First-principles data

At the PBE+D3 level, a (0 1 0)-oriented AlGaNP surface (space group Cm, #8) (7.0-Å-thick slab) shows an ionisation energy of 4.89 eV.

According to LDA, the (0 1 0) facet of scotlandite (lead(II) sulfite) (10.6-Å-thick slab) has an ionisation energy of 6.45 eV.

According to HSE06@PBE, the (11-20) surface of CaFCl (space group P63/mmc) (3.9 Å film) has an ionisation energy of 9.27 eV.

At the rSCAN level, a (0 0 1)-oriented rock-salt sodium fluoride surface (space group Fm-3m, #225) (4.7-Å-thick slab) shows an ionisation energy of 7.26 eV.

According to PBEsol, a (1 1 0)-oriented PtBa2H6 surface (space group Cmce, #64) (5.4-Å-thick slab) has an ionisation energy of 3.69 eV.

Experimentally, InP (F-43m) has an ionisation energy of 5.7 eV (photoemission threshold). At the PBE level, a (10-10)-oriented WZ indium(III) phosphide surface (14.6-Å-thick slab) shows an ionisation energy of 5.15 eV.

In the lab, the (110) surface of InSb (F-43m) shows an ionisation energy of 4.84 eV (single crystal, (110) face, 1x1 surface). According to PW91, the (110) surface of zinc-blende InSb (space group F-43m) (4.7 Å film) has an ionisation energy of 4.67 eV.

At the revPBE+D3 level, a 2D sheet of Ga8Se5S3 (space group Cm, #8) (1-layer) (remark: doubtful) shows an ionisation energy of 5.76 eV.

At the HSE06@PBE level, a (10-10)-oriented wurtzite boron nitride surface (6.6-Å-thick slab) shows an ionisation energy of 6.56 eV.

At the PBEsol level, a (0 1 0)-oriented tantalum(V) oxide surface (space group Pmmn, #59) (19.7-Å-thick slab) shows an ionisation energy of 5.68 eV.

At the HSE06@PBE level, the (010) surface of Hf3ZrO8 (space group Immm) (10.3 Å film) shows an ionisation energy of 8.21 eV.

According to HSEsol, a (0 1 0)-oriented hafnium titanate surface (space group P21/m, #11) (3.6-Å-thick slab) has an ionisation energy of 8.98 eV.

According to PBEsol, a (0 1 0)-oriented monoclinic hafnium dioxide surface (space group P21/c, #14) (7.7-Å-thick slab) has an ionisation energy of 3.72 eV.

At the PBE level, a neutral vacant S site in a sheet of molybdenum(IV) sulfide (+1.5% in-plane biaxial strain, 36-atom supercell) shows an ionisation energy of 5.78 eV.

At the PBE level, a (1 0 0)-oriented HInO2 surface (space group Pmn21, #31) (6.6-Å-thick slab) shows an ionisation energy of 6.69 eV.

At the PBEsol level, the (010) surface of HfZrO4 (space group Pc) (5.2 Å film) shows an ionisation energy of 7.34 eV.